At the r²SCAN+rVV10 level, rock salt-type GaN:Ca,Zr (16.7% Ca, 16.7% Zr, relative to all cations) (cell and ions relaxed to zero stress, single Ga<sub>32</sub>Ca<sub>8</sub>Zr<sub>8</sub>N<sub>48</sub> SQS cell) shows a V/N<sub>cation</sub> of 22.86 Å^3. At the r²SCAN+rVV10 level, tetragonal (P42/nmc) Hf<sub>0.5</sub>Zr<sub>0.5</sub>O<sub>2</sub> co-doped with La on 12.5% and Si on 6.25% of the cation sites, with compensating vacancies on 3.12% of the O sites (cell and ions relaxed to zero stress, single Hf<sub>13</sub>Zr<sub>13</sub>La<sub>4</sub>Si<sub>2</sub>O<sub>62</sub> SQS cell) (remark: the tetragonal cell is distorted, and is tetragonal only on average) shows a V/N<sub>cation</sub> of 34.57 Å^3. According to r²SCAN+rVV10, wurtzite Al<sub>0.75</sub>Sc<sub>0.25</sub>N co-doped with Zn on 2.08% of cation sites and O on 2.08% of anion sites (zero pressure, single Al<sub>35</sub>Sc<sub>12</sub>ZnN<sub>47</sub>O SQS realization, lowest switching path found with all atoms free to move independently, 48 f.u.) has a V‡ per cation site of 22.71 Å^3, a c/a at the transition state of 1.538 and a calculated bandgap (at the transition state) of 2.97 eV. At the r²SCAN+rVV10 level, FE-phase HfO<sub>2</sub> (Pca21) with [La] = 6.25% of cation sites, compensating [V_O] = 1.56% of O sites and the dopants filling consecutive cation c-planes one by one (lowest unconstrained ferroelectric switching pathway identified for 32 f.u., Hf<sub>30</sub>La<sub>2</sub>O<sub>63</sub> supercell, zero external stress) shows a V‡ per cation site of 34.03 Å^3 and a calculated bandgap (at the transition state) of 3.83 eV. At the r²SCAN+rVV10 level, Ti-alloyed polar Pca2₁ ZrO<sub>2</sub> with Ti on 6.25% of cation sites (epitaxially strained to the (001) plane of the polar phase at -3% biaxial strain, in its own lowest-energy orientation, single Zr<sub>30</sub>Ti<sub>2</sub>O<sub>64</sub> SQS) shows a V/N<sub>cation</sub> of 33.16 Å^3 and an average in-plane normal stress, (σ<sub>1</sub> + σ<sub>2</sub>)/2, tension positive of -4.3 GPa. According to r²SCAN+rVV10, Y,Mo-codoped polar orthorhombic ZrO<sub>2</sub> (Pca2₁) with 12.5% Y and 6.25% Mo on the cation sites (zero stress, single Zr<sub>26</sub>Y<sub>4</sub>Mo<sub>2</sub>O<sub>64</sub> SQS, homogeneous polarization switching via the tetragonal phase) has a V‡ per cation site of 34.78 Å^3 and a calculated bandgap (at the transition state) of 2.26 eV. According to r²SCAN+rVV10, antipolar orthorhombic (Pbca) ZrO2 with Ce on 25% of the cation sites (stress-free, one quasi-random Zr24Ce8O64 cell) has a V/N<sub>cation</sub> of 35.61 Å^3. At the r²SCAN+rVV10 level, wurtzite AlN doped with 27.1% Sc on the cation sites ((0001) film with ε<sub>xx</sub> = ε<sub>yy</sub> = +1% in the film plane, one Al<sub>35</sub>Sc<sub>13</sub>N<sub>48</sub> SQS supercell, all dipoles reversed together via the layered hexagonal structure) shows a V‡ per cation site of 20.36 Å^3, a c/a at the transition state of 1.356 and a calculated bandgap (at the transition state) of 1.99 eV. At the r²SCAN+rVV10 level, HfO<sub>2</sub> (Pbcn, SG 60) (pinned to the (001) surface mesh of the polar phase at +1% biaxial strain, own lowest-energy film orientation) shows a V/N<sub>cation</sub> of 37.28 Å^3 and an average in-plane normal stress, (σ<sub>1</sub> + σ<sub>2</sub>)/2, tension positive of 8.5 GPa. At the r²SCAN+rVV10 level, antipolar orthorhombic (Pbca) Hf0.5Zr0.5O2 with La on 12.5% of the cation sites and F on 6.25% of the anion sites (stress-free, one quasi-random Hf14Zr14La4O60F4 cell) shows a V/N<sub>cation</sub> of 35.01 Å^3. At the r²SCAN+rVV10 level, h-BN-like Al<sub>0.75</sub>Sc<sub>0.25</sub>N with 12.5% Ti and 4.17% compensating vacancies on the cation sublattice, constrained to be planar (cell and ions relaxed to zero stress, single Al<sub>28</sub>Sc<sub>12</sub>Ti<sub>6</sub>N<sub>48</sub> SQS cell) shows a V/N<sub>cation</sub> of 21.64 Å^3 and a c/a of 1.251. At the r²SCAN+rVV10 level, polar orthorhombic (Pca21) Hf<sub>0.5</sub>Zr<sub>0.5</sub>O<sub>2</sub> with Y on 6.25% of the cation sites and compensating vacancies on 1.56% of the O sites ((111) film, ε<sub>xx</sub> = ε<sub>yy</sub> = -3%, single SQS cell (Hf<sub>15</sub>Zr<sub>15</sub>Y<sub>2</sub>O<sub>63</sub>)) shows a V/N<sub>cation</sub> of 32.80 Å^3, an average anion off-centring along the polar direction, relative to the fluorite sites of 0.277 angstrom and an average in-plane normal stress, (σ<sub>1</sub> + σ<sub>2</sub>)/2, tension positive of -12.5 GPa.